First-principles data

Calculations on the reaction Ir(MeCp)(cod)* → Ir(cyclo[CCH2CH2CHCHCH2CH2CH])(MeCp)* + H* on Ir(111) precovered with 1.2 (MeCp) per nm² (1.61 nm² cell, cod: 1,5-cyclooctadiene) with r2SCAN+rVV10//rev-vdW-DF2 (remark: the same calculation in rev-vdW-DF2 missed its lab check on clean surfaces' barriers; the barrier may be too high, as the path starts above the reactants' lowest state; it binds differently on the clean surface; the clean surface's value is doubtful) yield an E_TS(covered) − E_TS(clean), both relative to the gas phase of 0.65 eV.

With RPBE//rev-vdW-DF2, we obtain for the reaction Ru(C6H6)(chd)* → Ru(cyclo[CH2CHCHCHCHCH])(C6H6)* + H* on Ru(0001) precovered with 7.5 NH per nm² (1.59 nm² cell, chd: 1,3-cyclohexadiene) (remark: it binds differently on the clean surface) an E_TS(covered) − E_TS(clean), both relative to the gas phase of 0.65 eV.

Calculations on the reaction Rh(cod)(Cp)* → Rh(cod)* + (Cp)* on Rh(111) precovered with 3.8 NH per nm² (1.57 nm² cell, cod: 1,5-cyclooctadiene) with optB88-vdW//rev-vdW-DF2 (remark: the same calculation in rev-vdW-DF2 missed its lab check on clean surfaces' barriers; the clean surface's value is doubtful; only an estimate, as no saddle converged; it binds differently on the clean surface) yield an E_TS(covered) − E_TS(clean), both relative to the gas phase of 0.92 eV.

With rev-vdW-DF2, we obtain for the reaction CuCl* + Al* → AlCl* + Cu* on Al-terminated θ-CuAl2(001) precovered with 15.7 Al per nm² (1.46 nm² cell) (remark: this method missed its lab check on clean surfaces' barriers; the surface itself rearranges; the clean surface's value is doubtful; the barrier may be too low, as DFT didn't follow the whole path; only an estimate, as no saddle converged) an E_TS(covered) − E_TS(clean), both relative to the gas phase of -0.31 eV.